Q: What does r2SCAN+rVV10 give for a surface Cu atom (bonded to 9 Cu, and to 2 Si of the adsorbate; 0.1 Å above the adsorbate-free surface's top heavy atom; one of 2 alike) beside intact adsorbed Si3H8 on clean Cu(111) surface (surface coverage 1.14 nm⁻²) (remark: partly dissociated, with a bond stretched by over 18%)?
A: The shortest bond length Cu-Cu is 2.50 Å, the longest bond length Cu-Cu is 2.66 Å, the shortest bond length Cu-Si (to the adsorbate) is 2.30 Å and the longest bond length Cu-Si (to the adsorbate) is 2.36 Å.